4H-SiC, complex of Ti at the Si position and O at the C position (Ti_Si–O_C), 4H, charge state -1, S = 1/2, hexagonal C and quasi-cubic Si sites, approximately Cs symmetry by r2SCAN on HSE06 geometries => sum of C atomic spin populations 0.11 electrons, sum of O atomic spin populations 0.00 electrons, sum of Si atomic spin populations 0.11 electrons, sum of Ti atomic spin populations 0.78 electrons